Calculated properties

formula & symmetry & case & method & remark & result \\
\hline
ordered Ga₀.₅Al₀.₅P (100) surface & P4̄m2, no. 115 & 5.8 Å thick film & DFT (PBE) & - & average nearest-neighbor distance ⟨dNN⟩ 2.357 angstrom; film thickness measured between the outermost atomic centers 4.315 angstrom; minimum distance between any two atoms 2.334 angstrom \\
GaLi₂ & - & (010)-cut slab, t ≈ 9 Å, outermost Li atoms replaced with Cd & DFT (PBEsol) & - & average nearest-neighbor distance ⟨dNN⟩ 2.681 angstrom; out-of-plane distance between the outermost atoms 8.410 angstrom; substituent–host nearest-neighbor distance in the film 2.807 angstrom \\
BiNaSSe (112̄0) surface & R3m, no. 160 & 4.1 Å thick film & DFT (PBE) & - & average nearest-neighbor distance ⟨dNN⟩ 2.626 angstrom; film thickness measured between the outermost atomic centers 2.095 angstrom; minimum distance between any two atoms 2.541 angstrom \\
O₂V (010) surface & Pnma, no. 62 & 3.8 Å thick film & DFT (PBEsol) & - & average nearest-neighbor distance ⟨dNN⟩ 1.772 angstrom; film thickness measured between the outermost atomic centers 2.334 angstrom; minimum distance between any two atoms 1.763 angstrom \\
ordered BiSbS₁.₅Te₁.₅ & Cm, no. 8 & isolated sheet, 1 layer thick & PBE+D3(BJ) & - & average nearest-neighbor distance ⟨dNN⟩ 2.818 angstrom; out-of-plane distance between the outermost atoms 7.272 angstrom; lattice parameter along the a axis 4.124 angstrom; length of lattice vector b 7.133 angstrom \\
AlCCrTi (101̄0) surface & P3̄m1, no. 164 & 7.7 Å thick film & DFT (PBE) & doubtful & average nearest-neighbor distance ⟨dNN⟩ 2.148 angstrom; film thickness measured between the outermost atomic centers 6.799 angstrom; minimum distance between any two atoms 1.903 angstrom \\
Ge₂SbScTe₅ (010) surface & Cm, no. 8 & 5.9 Å thick film & DFT (PBEsol) & - & average nearest-neighbor distance ⟨dNN⟩ 2.748 angstrom; film thickness measured between the outermost atomic centers 3.561 angstrom; minimum distance between any two atoms 2.711 angstrom \\
AsBInP (112̄0) surface & P3m1, no. 156 & 5.6 Å thick film & DFT (PBEsol) & - & average nearest-neighbor distance ⟨dNN⟩ 2.103 angstrom; film thickness measured between the outermost atomic centers 4.294 angstrom; minimum distance between any two atoms 1.882 angstrom \\